Calculated properties

1. PtGaSi (platinum gallium silicide) in F-43m: DFT-r2SCAN lattice parameter a 5.845 Å
2. BeZn6S4Te3 in Cm, neutral beryllium self-interstitial (Be(i)), vs. pure elements, 28 atoms/cell: DFT-r2SCAN defect formation enthalpy ΔH_f 2.73 eV